First-principles data

## fluorinated β-Ga2O3(010) with 11.6 F/nm², ligand transfer F* + SiCl4 → Cl* + SiFCl3, which hands Cl to a top Ga atom (originally bonded to 3 F and 2 O; already with 2 Cl in place of as many F), in-plane supercell area: 1.37 nm2
r2SCAN+rVV10 results
remark: the surface is metastable, as it has a lower form
Cl-Ga separation at the saddle point (bond formed in the reaction): 3.23 Å
Si-F separation at the saddle point (bond formed in the reaction): 2.34 Å
interatomic Si-Cl distance in the activated complex (bond cleaved by the reaction): 2.20 Å
interatomic F-Ga distance in the activated complex (bond cleaved by the reaction): 1.82 Å
lower bound on the imaginary-mode wavenumber of the transition state: 103 cm-1

## 5-fold site on the GaF3(01-12) surface, ligand transfer F* + BCl3 → Cl* + BFCl2, which hands Cl to a top Ga atom (originally bonded to 5 F), in-plane supercell area: 2.01 nm2
r2SCAN+rVV10 results
remark: the saddle may be that of another motion
Cl-Ga separation at the saddle point (bond formed in the reaction): 2.17 Å
B-F separation at the saddle point (bond formed in the reaction): 1.37 Å
interatomic B-Cl distance in the activated complex (bond cleaved by the reaction): 3.18 Å
lower bound on the imaginary-mode wavenumber of the transition state: 30 cm-1